Simulation summary

Within DFT (PBEsol), the band of the bend of GeH bonded to three Si (2 modes per cell) at the reacting site after the step GeH4(g) → GeH3* + H* (at neighbouring atoms of two dimers in one row (bare Ge and bare Ge)) on Si(001)-2×1 surface without adsorbates (cell area 2.4 nm²) (remark: the product may have lower forms) is found to have an intensity-weighted mean harmonic frequency of 540 1/cm.
Within r2SCAN+rVV10, the band of the O-H stretch of hydrogen-bonded OH bonded to two Hf (one mode per cell) at the reacting site after the step O-H* + SiMe3Cl → O-SiMe3* + HCl on HfO2(-111) (monoclinic, hydroxylated, terminal OH 2.3/nm², bridging OH 2.3/nm²) (cell area 1.3 nm²) (remark: such values missed their lab check in r2SCAN+rVV10; the product may have lower forms) is found to have a ν̃_harm of 3456 1/cm and a vibrational wavenumber in the harmonic approximation with hydrogen exchanged for deuterium of 2517 1/cm.
The band of the bend of OH bonded to Si (mixed with the Si-O stretch of OH bonded to Si; 3 modes per cell) at the reacting site after the step O-H* + O-HfCl3* → (O)2HfCl2* + HCl (earlier: HfCl4 binds at O-H and loses Cl as HCl) on amorphous SiO2 with 4.1 OH per nm² (1.5 nm² cell) was studied in rev-vdW-DF2 (remark: such values missed their lab check in r2SCAN+rVV10; one small patch, and a learned potential made the glass; the product may have lower forms; less sure, as it couples to atoms that were held), where its intensity-weighted mean harmonic frequency equals 866 1/cm.
Within r2SCAN+rVV10, the band of the rock of CH3 bonded to Si (mixed with the antisymmetric Si-C stretch of CH3 bonded to Si; the 4th highest in wavenumber of 4 such; one mode per cell) at the reacting site after the step N-H* + SiMe3(NMe2) → N-SiMe2(NMe2)* + CH4 on β-Si3N4(0001) with surface densities of 6.0 nm⁻² for NH2 and 6.0 nm⁻² for NH (cell area 1.5 nm²) (remark: such values missed their lab check in r2SCAN+rVV10; the product may have lower forms) is found to have a ν̃_harm of 675 1/cm and a vibrational wavenumber in the harmonic approximation with hydrogen exchanged for deuterium of 542 1/cm.
The oxygen-hydrogen pair (O_C–H_i) in 4H-silicon carbide in No. 186 (4H polytype, charge -1, C1 symmetry, local vibrational mode: the 2nd highest of 4, a bend or wag of H across its bonds to Si and Si) was studied in HSE06 at r2SCAN's lattice, where its ν_harm equals 1347 1/cm.
gaseous RuO2H⁺ (triplet, rearranged, cation of: hydridodioxoruthenium) was studied in ωB97X-D3(BJ), where its harmonic vibrational wavenumber (mode 1 of 6, in increasing order) equals 160 1/cm, its harmonic vibrational wavenumber (mode 2 of 6, in increasing order) equals 417 1/cm, its harmonic vibrational wavenumber (mode 3 of 6, in increasing order) equals 762 1/cm, its harmonic vibrational wavenumber (mode 4 of 6, in increasing order) equals 800 1/cm, its harmonic vibrational wavenumber (mode 5 of 6, in increasing order) equals 1091 1/cm and its harmonic vibrational wavenumber (mode 6 of 6, in increasing order) equals 3751 1/cm.
Within rev-vdW-DF2, the band of the Mo-Si stretch of Si bonded to two Ge, Mo and Si (mixed with the motion of the slab's own bonds; one mode per cell) at the reacting site after the step Si-H* + MoO2Cl2 → Si-MoO2Cl* + HCl on dimerized 2×1 (100) surface of Si0.5Ge0.5 with one hydrogen atom chemisorbed on each dimer atom (cell area 1.2 nm²) (remark: one random arrangement of the alloy; the product may have lower forms; less sure, as it couples to atoms that were held) is found to have a ν̃_harm of 379 1/cm.
Within r2SCAN+rVV10, the band of the antisymmetric Mo-N stretch of NH2 bonded to two Mo (one mode per cell) at the reacting site after the step NH3 → NH2* + H* (NH3 dissociates at a bond to H) on clean Mo(110) surface (cell area 1.1 nm²) (remark: such values missed their lab check in r2SCAN+rVV10; the product may have lower forms) is found to have a ν̃_harm of 342 1/cm and a vibrational wavenumber in the harmonic approximation with hydrogen exchanged for deuterium of 318 1/cm.